First-principles data

Crystal; Space group; Functional; Result
La4CrOSe6; Pmn21, No. 31; DFT (r2SCAN); "electron density of states mass 5.6 m_e; effective density of conduction states at 300 K 3.3e+20 per cm³; distance to the next conduction band of its spin 0.00 eV; hole mass 2.9 m_e; hole density of states mass 2.5 m_e; effective density of valence states at 300 K 9.8e+19 per cm³"
cesium sodium bismuth chloride; R-3, No. 148; r2SCAN shifted to the HSE06 gap+SOC; "refractive index at long wavelengths 1.83; electronic permittivity 3.34; refractive index at 589 nm 1.89; birefringence at long wavelengths 0.002; birefringence at 589 nm 0.002; Abbe number 18"
Sc2CSe; R-3m, No. 166; DFT (r2SCAN); "plasma frequency 1.23 eV; rms Fermi velocity 4.31 ×10⁵ m/s; resistivity times mean free path 143 ×10⁻¹⁶ Ω m²; lowest plasma frequency 1.06 eV; highest plasma frequency 1.31 eV; resistivity times mean free path along best axis 130 ×10⁻¹⁶ Ω m²"
KTcF6; Fm-3m, No. 225; DFT (r2SCAN); computed least direct gap 0.47 eV
MoMnFe; Imma, No. 74; DFT (r2SCAN); "mean Bader basin volume (Mo) 15.3 Å³; mean Bader basin volume (Mn) 11.1 Å³; mean Bader basin volume (Fe) 11.8 Å³"
Fe3Pt5; Ibam, No. 72; DFT (r2SCAN); "magnetisation 1.19 T; spin polarisation at Fermi level -46 %"
Mg2(O2)F5; Cmmm, No. 65; DFT (r2SCAN); hole mass (along c) 4.3 m_e
ThPtSi; I41md; DFT (r2SCAN); energy of formation -1.26 eV per atom